Computed values

rev-vdW-DF2 gives Mn_5 supported on non-terminated Si(100) with a p(2×2) buckled-dimer structure (lowest form found, unreacted with the surface) (remark: the same calculation in r2SCAN+rVV10 missed its lab check; an atom lies within the surface; the intact adatom is only metastable; the flat form isn't level) an energy gain per atom on clustering of isolated adatoms (positive if clustering is favorable) of 0.28 eV and a binding energy of one atom to the rest of the adsorbed cluster, relative to an isolated adatom (positive if bound) of 0.28 eV.

HSE06-D3(BJ)//r2SCAN+rVV10 gives the etch step *GaF + HF(g) → *GaF-F + H (on 1 As) (HF splitting its H-F bond; once the site has reacted with 1 HF) on clean GaAs(110) (1.35 nm² cell) (remark: its k-points omit Γ, so the gap may be too wide; the saddle covers only a later part of the step) a calculated electronic gap of the thin slab model at the TS geometry, counting surface states of 2.08 eV.

HSE06 ΔSCF on r2SCAN+rVV10 geometries gives a surface Hf atom (bonded to 5 F and O, and to N of the adsorbate; 0.7 Å below the adsorbate-free surface's top heavy atom) beside intact adsorbed ZrCp(NMe2)3 on fluorinated monoclinic HfO2(-111), with 18.3 F per nm² (coverage 0.76 per nm²) (remark: its lab check passed, but had no case like this; the surface is metastable, as it has a lower form; partly dissociated, with a bond stretched by over 18%; its calibration, in a metal, may not carry over; a bond of the surface opens; less sure, as electrons probably drifted into a level that the hole pulls down; less sure for a transition metal in a compound) an EB(Hf 4f7/2) (adsorbate-free surface E_vac = 0, calibrated to one experimental line) of 25.53 eV.

PBEsol ΔSCF on r2SCAN+rVV10 geometries predicts that a C atom (bonded to 3 H and N; one of 4 alike) of intact adsorbed Mo(NtBu)2(NMe2)2 on Ru(0001), with a quarter layer of O in hcp hollows (2×2) (coverage 0.57 per nm²) (remark: its lab check passed, but had no case like this) has a C 1s binding energy (referenced to the Fermi level, calibrated to one measured line) of 284.71 eV.

PBEsol on HSE06 geometries gives a Sr(Zr)-Cl(O) pair in monoclinic ZrO₂ (space group P2₁/c) (charge -2, spin 1/2, on the O site with 3 Zr at a mean 2.09 Å, about C1 symmetry, nucleus: Zr with 6 O at 2.03 to 2.30 Å and 1 Cl at 2.49 Å, with the most spin) (remark: hardly checked against measurements for such a metal; much of the isotropic part may be the PAW potential's error; the isotropic part is numerically unsure by about 3 MHz; the orbital term is left out, and may be large; the isotropic part lacks core polarization) an isotropic component of the ⁹¹Zr hyperfine tensor of 31.1 MHz.

RPBE//rev-vdW-DF2 predicts that Mo(PF3)6 adsorbed on Mo/Si-terminated tetragonal MoSi2(110) (remark: the same calculation in rev-vdW-DF2 missed its lab check) has an Ead (negative = bound) of 0.43 eV and a formation energy taking Mo(s), HF(g), PH₃(g) and H₂(g) as the reference states of -7.50 eV.

r2SCAN+rVV10 predicts that a lone Cl ad-atom directly on TaC(100), with no layer in between (remark: this method missed its lab check on barriers) has a ΔE_hop, easy direction of 0.528 eV.

rev-vdW-DF2 gives an ordered monolayer of the phosphonic acid C4H11O3P (R-PO(OH)2 → RPO3* + H2, R = butyl) on (111) face of bare aluminum (4.84 molecules per nm², 1 per cell) (remark: not checked against measurements) a bare-surface work function Φ0 of 4.30 eV.

harmonic transition-state theory on rev-vdW-DF2 gives the reaction SiH3N(CH3)2* → SiH2N(CH3)2* + H* on Si-terminated CoSi2(111) precovered with 3.4 acac per nm² (1.49 nm² cell, acac: acetylacetonate) (remark: this method missed its lab check on clean surfaces' barriers; the surface itself rearranges; the layer rearranges into a lower form than its reference; an adsorbed state may be short-lived; it may split as it lands; the layer has a lower arrangement that the search missed; counts from the reactant's rearranged layer; the top may be too high, as its layer is in a higher form than the reactant's; may be too fast, as any rise to the separated fragments isn't counted) a log₁₀ of the forward rate constant kf (s⁻¹) at 200 °C of -2.4, a log₁₀ of the forward rate constant kf (s⁻¹) at 300 °C of -0.4 and a log₁₀ of the forward rate constant kf (s⁻¹) at 400 °C of 1.0.

r²SCAN gives C on S's site next to a vacancy of S in 2H-MoS2 (space group P63/mmc) (2H polytype, at the measured lattice, charge -1, Cs but nearly C3v symmetry, local vibrational mode: the highest of 3) a fraction of the mode's kinetic energy localized on the defect's C atom of 0.93, a kinetic energy fraction of the mode localized on the larger contributor of the 2 Mo neighbors at 1.96 Å from the defect C of 0.03, a fraction of the mode's kinetic energy on a Mo atom 1.96 Å from the defect's C atom (smaller fraction of 2 such atoms) of 0.03 and an inclination to the c axis of the motion of the carbon atom in the defect of 90 degrees.

HSE06 on r2SCAN+rVV10 geometries gives HfSSe (Se-Hf-S upward) stacked on GaSe in the AbbA CbA configuration (sites lettered from the bottom, anions in capitals, strained to a common lattice) (remark: not checked against measurements) a calculated band gap of 1.40 eV.

harmonic transition-state theory on RPBE//rev-vdW-DF2 predicts that the bond-breaking step Si(CH₃)₂(CHCH₂)* → Si(CH₃)(CHCH₂)* + CH₃* on η2-CuAl(001) (b < c < a) terminated in Al/Cu (remark: the saddle has no imaginary mode on a rigid slab; the surface itself rearranges) has a log₁₀ of the forward rate constant kf (s⁻¹) at 200 °C of 0.6, a log₁₀ of the forward rate constant kf (s⁻¹) at 300 °C of 2.8, a log₁₀ of the forward rate constant kf (s⁻¹) at 400 °C of 4.3 and a common logarithm of the rate constant of the back reaction in s⁻¹ per site, at 300 °C and unit coverages of 3.5.

HSE predicts that interstitial O near the interface of amorphous HfO2 on amorphous In3GaZn2O8 (4.3 Å into the amorphous In3GaZn2O8 from interface 2, bonded to 2 In + 2 Zn at charge +2, bonded to 3 In + 1 Zn at charge -2) (remark: one site in one model; the defect moves or rebonds away from this site; this method missed its lab check) has an isotropic 17O hyperfine splitting constant of the atom bearing the most spin density, in the +1 charge state of -50.5 MHz.

r2SCAN+rVV10 gives an orthorhombic (Pca2_1) Hf₀.₅Zr₀.₅O₂(001) ferroelectric capacitor with Mo(110) electrodes at zero bias (8 cation planes thick, ordered alloy, bcc Mo strained to fit the film, abrupt single-domain model, polarization counted from cubic fluorite, with V in place of all the outermost cations and 1/2 O added for each outermost cation at its top interface, polarized toward the top interface, planes counted from the interface that the polarization points away from) (remark: not checked against measurements) an average cation Bader charge in cation layer 7 of 2.66 e and an average cation Bader charge in cation layer 8 of 1.86 e.

RPBE on r2SCAN geometries predicts that chromium diffusion by exchange with a vacancy in W₂C (space group P-31m) (on W's site, paired with a vacancy of W) (remark: the same calculation in r2SCAN missed its lab check) has an activation energy of diffusion at a fixed vacancy concentration of 2.38 eV.

r2SCAN on r2SCAN+rVV10 geometries gives a surface O atom (bonded to 2 La, and to Ti of the adsorbate; 0.1 Å below the adsorbate-free surface's top heavy atom) beside the adsorbed product of the step O-H* + Ti(NMe2)4 → O-Ti(NMe2)3* + HNMe2 on hydroxyl-terminated hexagonal La₂O₃(0001) with a surface OH density of 10.0 nm⁻² (coverage 0.83 per nm²) (remark: one of several forms of this termination; the surface is metastable, as it has a lower form; the product may have lower forms) an initial-state Bader charge of O (no core hole) of -1.21 e.

r²SCAN predicts that a Si(Ga)-Sc(Ga) pair in GaN (charge +1, C1 symmetry, atom: the defect's Si, with 4 N as neighbours) has a maximum eigenvalue of the atom's 3×3 on-site Hessian block (all other atoms frozen) of 32.1 eV/Å², an on-site IFC (intermediate axis, other atoms fixed) of 30.2 eV/Å² and an on-site IFC (softest axis, other atoms fixed) of 28.3 eV/Å².

r2SCAN + transition-state theory predicts that a-In-Ga-Zn-O (In:Ga:Zn = 5:1:6) containing an O_i defect (mean over sites) (remark: a learned potential made the glass; not checked against measurements; it may sooner change its charge at most sites; a lower hop is often missed) has a log10 of the O-O bond-switching rate per second to another O pair over the lowest barrier, charge 0, T = 100 °C of -0.9, a log10 of the O-O bond-switching rate per second to another O pair over the lowest barrier, charge 0, T = 250 °C of 3.1 and a log10 of the O-O bond-switching rate per second to another O pair over the lowest barrier, charge 0, T = 400 °C of 5.4.

GGA-PBEsol gives the band of the O-H stretch of weakly hydrogen-bonded OH bonded to Si (the higher in wavenumber of 2 such; 2 modes per cell) at the reacting site before the step O-SiMe3* + BCl3 → O-BCl2* + SiMe3Cl (earlier: SiMe3(NMe2) binds at O-H and loses NMe2 as HNMe2) on OH-terminated α-cristobalite SiO₂(101) with 4.9 single Si-OH groups per nm² (1.6 nm² cell) (remark: not checked against measurements) an infrared band strength per cell for out-of-plane polarisation of 0.4 km/mol.

r²SCAN gives an O atom (bonded to 1 In and 2 Ga; 3.75 Å from the defect) at interstitial H (charge -1; as a hydroxyl; nearest metals Ga at 2.5 Å, Zn at 2.5 Å, Ga at 2.5 Å, Ga at 2.5 Å and Ga at 2.7 Å) in amorphous In-Ga-Zn oxide (In:Ga:Zn = 1:4:1) (remark: such values missed their lab check; a learned potential made the glass; metals trap two of the electrons, and in HSE06 such forms are almost never as stable as charge +1; includes a lasting rearrangement of the glass) a nuclear quadrupole coupling constant C_Q of ¹⁷O of 5.97 MHz and a quadrupolar asymmetry parameter ηQ of 0.12.

r²SCAN gives an O atom (bonded to 2 In and 1 Ga; 2.80 Å from the defect) at an O vacancy holding one H (charge +1; as H on metal; the missing O was bonded to 3 In and 1 Zn; nearest metals In at 2.1 Å, In at 2.2 Å, Zn at 2.2 Å, In at 2.4 Å and Ga at 2.9 Å) in amorphous 3:1:1 indium-gallium-zinc oxide (remark: not checked against measurements; a learned potential made the glass; without the cell's charged background, about 0.2 eV higher per unit of positive charge; with the core hole its sign may differ) an initial-state ΔBE(O 1s) vs. the O mean in the defect-free film of 0.03 eV and an O 1s BE shift (initial state only, same atom, defective minus pristine) of 0.15 eV.

ωB97X-D3(BJ) gives the gas-phase ligand exchange Ni(CH2CHCH2)Cp + Al(C2H5)3 → Ni(C2H5)Cp + Al(CH2CHCH2)(C2H5)2 a S(products) − S(reactants) at 298 K and 1 bar of -0.1 J/(mol K) and a ZPE correction to ΔH_rxn of -1.2 kJ/mol.

HSE predicts that a Ga(Ge)-Ga(Ge) pair in argutite (GeO₂) (charge 0, spin 1, about Cs symmetry, nucleus: O with 2 Ge at 1.86 to 1.87 Å and 1 Ga at 1.94 Å, 2.71 Å from the atom with the most spin, mean of 2 alike) has a site-projected net spin of p character (PAW sphere) of 0.029 electrons.

r²SCAN gives wurtzite-structure AlN containing 12.5 at.% lithium and 12.5 at.% tantalum relative to total cations (stress-free, one quasi-random Al36Li6Ta6N48 cell, uniform polarization reversal through the layered hexagonal structure) (remark: not checked against measurements) an activation barrier for ferroelectric switching of 84.8 meV per formula unit, an energy difference between the reversed and initial states at fixed dopant positions of -41.7 meV per formula unit and a spontaneous polarization Ps (half the switched charge along c) of 110.6 μC cm⁻².